Se₂F (P1, No. 1) by r2SCAN+rVV10 -> mean Se on-site force constant 158 N/m, mean F on-site force constant 84 N/m
Ca2SiF8 (C2/m) by r2SCAN meta-GGA -> mean Ca on-site force constant 143 N/m, mean Si on-site force constant 625 N/m, mean F on-site force constant 162 N/m
InSiO₃ (P3̄1m, No. 162) by r2SCAN meta-GGA -> mean In on-site force constant 232 N/m, mean Si on-site force constant 501 N/m, mean O on-site force constant 321 N/m
AuSO₄ (P1̄, No. 2) by r2SCAN+rVV10 -> mean Au on-site force constant 300 N/m, mean S on-site force constant 1104 N/m, mean O on-site force constant 359 N/m
CuMnHfS4 (Imma) by r2SCAN meta-GGA -> mean Cu on-site force constant 71 N/m, mean Mn on-site force constant 113 N/m, mean Hf on-site force constant 158 N/m, mean S on-site force constant 131 N/m
MnZnAsO₆ (P3̄1c, No. 163) by r2SCAN+U -> mean Zn on-site force constant 84 N/m, mean Mn on-site force constant 392 N/m, mean As on-site force constant 347 N/m, mean O on-site force constant 231 N/m
double perovskite RuTmBa₂O₆ by r2SCAN meta-GGA -> mean Ba on-site force constant 93 N/m, mean Tm on-site force constant 260 N/m, mean Ru on-site force constant 555 N/m, mean O on-site force constant 171 N/m
MnCa₃Sr₄O₈ (R3̄m, No. 166) by r2SCAN+U -> mean Sr on-site force constant 145 N/m, mean Ca on-site force constant 136 N/m, mean Mn on-site force constant 64 N/m, mean O on-site force constant 104 N/m
Nb₂CoO₆ (Pbcn, No. 60) by r2SCAN+U -> mean Co on-site force constant 154 N/m, mean Nb on-site force constant 505 N/m, mean O on-site force constant 222 N/m
PtMgO₃ (R3c, No. 161) by r2SCAN meta-GGA -> mean Mg on-site force constant 188 N/m, mean Pt on-site force constant 610 N/m, mean O on-site force constant 250 N/m
V₃CoO₈ (P1, No. 1) by r2SCAN+U -> mean Co on-site force constant 198 N/m, mean V on-site force constant 475 N/m, mean O on-site force constant 234 N/m
Rh₃W (P6₃/mmc, No. 194) by r2SCAN meta-GGA -> mean W on-site force constant 208 N/m, mean Rh on-site force constant 222 N/m
Rh₂MnO₄ (Fd3̄m, No. 227) by r2SCAN+U -> mean Mn on-site force constant 143 N/m, mean Rh on-site force constant 499 N/m, mean O on-site force constant 230 N/m
AlB2-type ZrB₂ (P6/mmm, No. 191) by r2SCAN meta-GGA -> mean Zr on-site force constant 319 N/m, mean B on-site force constant 245 N/m
rhombohedral WS₂ by r2SCAN+rVV10 -> mean W on-site force constant 447 N/m, mean S on-site force constant 229 N/m
W5Si3-type Cr₅Si₃ by r2SCAN meta-GGA -> mean Cr on-site force constant 186 N/m, mean Si on-site force constant 212 N/m
VAg₂BaS₄ (I222, No. 23) by r2SCAN meta-GGA -> mean Ag on-site force constant 54 N/m, mean Ba on-site force constant 52 N/m, mean V on-site force constant 263 N/m, mean S on-site force constant 104 N/m
Rb3K3HgF8 (R-3m) by r2SCAN meta-GGA -> mean Rb on-site force constant 46 N/m, mean K on-site force constant 46 N/m, mean Hg on-site force constant 143 N/m, mean F on-site force constant 47 N/m
Rb₃CO₃F (R3̄c, No. 167) by r2SCAN meta-GGA -> mean Rb on-site force constant 44 N/m, mean C on-site force constant 833 N/m, mean O on-site force constant 340 N/m, mean F on-site force constant 53 N/m
Ga₂InAu₂ (P6₃/mmc, No. 194) by r2SCAN meta-GGA -> mean Au on-site force constant 109 N/m, mean In on-site force constant 84 N/m, mean Ga on-site force constant 82 N/m
BiTeCl (P63mc) by r2SCAN+rVV10 -> mean Bi on-site force constant 98 N/m, mean Te on-site force constant 92 N/m, mean Cl on-site force constant 35 N/m
BaCaS2 (R-3m) by r2SCAN+rVV10 -> mean Ba on-site force constant 86 N/m, mean Ca on-site force constant 74 N/m, mean S on-site force constant 77 N/m
AgMnLa₂As₂O₂ (P4̄m2, No. 115) by r2SCAN meta-GGA -> mean La on-site force constant 157 N/m, mean Mn on-site force constant 89 N/m, mean Ag on-site force constant 81 N/m, mean As on-site force constant 95 N/m, mean O on-site force constant 125 N/m
W₂BiKO₈ (C2/c, No. 15) by r2SCAN meta-GGA -> mean K on-site force constant 29 N/m, mean Bi on-site force constant 152 N/m, mean W on-site force constant 796 N/m, mean O on-site force constant 240 N/m
Nb₂CrS₆ (C2/m, No. 12) by r2SCAN+rVV10 -> mean Cr on-site force constant 176 N/m, mean Nb on-site force constant 156 N/m, mean S on-site force constant 149 N/m
HoNa₃Cl₆ (P2₁/c, No. 14) by r2SCAN+rVV10 -> mean Na on-site force constant 31 N/m, mean Ho on-site force constant 179 N/m, mean Cl on-site force constant 60 N/m
U₂Na₂SiO₈F₂ (I4₁/amd, No. 141) by r2SCAN meta-GGA -> mean Na on-site force constant 33 N/m, mean U on-site force constant 757 N/m, mean Si on-site force constant 722 N/m, mean O on-site force constant 258 N/m, mean F on-site force constant 90 N/m
AlCaAsO (P6₃mc, No. 186) by r2SCAN meta-GGA -> mean Ca on-site force constant 93 N/m, mean Al on-site force constant 245 N/m, mean As on-site force constant 162 N/m, mean O on-site force constant 178 N/m
brannerite-type V₂CdO₆ (C2/m, No. 12) by r2SCAN meta-GGA -> mean Cd on-site force constant 135 N/m, mean V on-site force constant 585 N/m, mean O on-site force constant 241 N/m
A-site-ordered spinel Cr₄GaCuS₈ by r2SCAN meta-GGA -> mean Cu on-site force constant 71 N/m, mean Ga on-site force constant 167 N/m, mean Cr on-site force constant 197 N/m, mean S on-site force constant 162 N/m
CuNd₃GeS₇ (P6₃, No. 173) by r2SCAN meta-GGA -> mean Nd on-site force constant 119 N/m, mean Cu on-site force constant 99 N/m, mean Ge on-site force constant 270 N/m, mean S on-site force constant 128 N/m
NdPt5 (P6/mmm) by r2SCAN meta-GGA -> mean Nd on-site force constant 65 N/m, mean Pt on-site force constant 196 N/m